Simulation summary

Formula; Space group; Case; Theory; Surface energy [J m⁻²]; observed
L12 TiRh3(111); -; terminated by TiRh3 over TiRh3; r2SCAN; 2.34; -
YMnAlO5(101); Pbam; terminated by a half layer of O over a half layer of Al, a half layer of Al, YO4, a half layer of O and 2 Mn; r2SCAN+U; 1.65; -
alpha-BiAsO4(001); -; terminated by O over 2 O; r2SCAN; 0.47; -
CeMg2Ni9(10-11); R-3m; terminated by a half layer of Ce over Ni; r2SCAN; 1.92; -
YRh3B2(11-21); P6/mmm; terminated by a half layer of Rh over YRh2B2; r2SCAN; 1.91; -
NaTl-type LiZn; Fd-3m; (100) surface, ending in LiZn over LiZn; r2SCAN; 0.91; -
Sc10Ge6C(10-10); P-31m; terminated by 2 Ge over 2 Sc; r2SCAN; 1.51; -
CdIn2S4; Fd-3m; (110) surface, ending in half a plane of S over half a plane of In, half a plane of S and CdInS2; r2SCAN; 0.65; -
Co2C(101); Pnnm; terminated by Co over C; r2SCAN; 1.90; -
WCoP; Pnma; (210) surface, ending in P over W; r2SCAN; 2.02; -
Co7Ni(110); Fm-3m; terminated by a half layer of Co over Co3Ni; r2SCAN; 2.72; -
Ba3Bi2TeO9(0001); P-3c1; terminated by a half layer of Te over 3 O; r2SCAN; 0.92; -
CuAl(100); Pmma; terminated by CuAl over CuAl; r2SCAN; 0.89; -
NiPt3(100); P4/mmm; terminated by a half layer of Pt over NiPt; r2SCAN; 2.07; -
Tl(10-11); P63/mmc; terminated by Tl over Tl; r2SCAN; 0.36; Tl (phase not stated): mean surface energy 0.56 J/m² (553 K)
Fe3AlGe(01-12); R-3m; terminated by FeAl over 2 Fe; r2SCAN; 1.69; -
La3GaOS5(001); Pnma; terminated by GaS over S and La; r2SCAN; 0.56; -
NaYO2; C2/c; (110) surface, ending in Na over O; r2SCAN; 1.11; -
Ca3InN3; Cmcm; (111) surface, ending in Ca over CaN; r2SCAN; 1.15; -
MgVO3(101); Cmcm; terminated by MgVO3 over MgVO3; r2SCAN+U; 0.89; -
Ba2TiS4; P21/m; (10-1) surface, ending in Ba over S; r2SCAN+rVV10; 0.41; -
CaMg4Ag(101); Pmma; terminated by a half layer of Mg over Ca; r2SCAN; 0.77; -
MoZn6(110); Fm-3m; terminated by a half layer of Zn over MoZn2; r2SCAN; 1.56; -
NbRhPt4(010); Cmmm; terminated by 2 Pt over NbRh; r2SCAN; 1.66; -